Simulation summary

Ga3PAsSb (P-4m2, tetragonal), Se substitutional on As, 1 in every 4 substituted by PBEsol (remark: doubtful) → substitution energy E_sub 0.25 eV
YCu2Zn3 (P6/mmm, hexagonal), Sc substitutional on Y, 1 in every 6 substituted by r2SCAN → substitution energy E_sub 0.44 eV
normal spinel MgAl2O4, Ti substitutional on Al, 1 in every 16 substituted by HSE06 (remark: doubtful: it includes the strain energy of another functional's geometry) → substitution energy E_sub 0.86 eV
Au4Si (C2221, orthorhombic), Sn substitutional on Si, 1 in every 6 substituted by OFR2 (remark: doubtful: it includes the strain energy of another functional's geometry) → substitution energy E_sub 0.42 eV
HgZnSTe (P2, monoclinic), Sb substitutional on Te (next to 1 Hg and 3 Zn), 1 in every 6 substituted by LDA (remark: doubtful: it includes the strain energy of another functional's geometry) → substitution energy E_sub 1.16 eV
Ti2Pd9Al (P4/mmm, tetragonal), Zn substitutional on Al, 1 in every 4 substituted by r2SCAN → substitution energy E_sub 1.05 eV
KLiCu2Br4 (I222), Zn substituting for Li, 1 in 4 by r2SCAN → substitution energy E_sub 3.78 eV
cubic CdO2 (Pa-3), N substituting for O, 1 in 16 by HSE06 (remark: doubtful: it includes the strain energy of another functional's geometry) → substitution energy E_sub 2.81 eV
Y2FePt3Ge4 (P-4m2, tetragonal), Ir substitutional on Pt (4-fold site), 1 in every 12 substituted by vdW-DF-cx (remark: doubtful: it includes the strain energy of another functional's geometry) → substitution energy E_sub 0.25 eV
H-phase Ti2AlN, Mo substitutional on Al, 1 in every 8 substituted by rMS-RPBEl (remark: doubtful: it includes the strain energy of another functional's geometry) → substitution energy E_sub 1.44 eV
eta-Ti3N2 (R-3m), O substituting for N, 1 in 14 by MACE-MPA-0 (machine-learned potential) → substitution energy E_sub -1.59 eV
Sn3Ge3Se4Te2 (Cm), Bi substituting for Te (next to 4 Ge and 2 Sn), 1 in 6 by r²SCAN-L (remark: doubtful: it includes the strain energy of another functional's geometry) → substitution energy E_sub 1.10 eV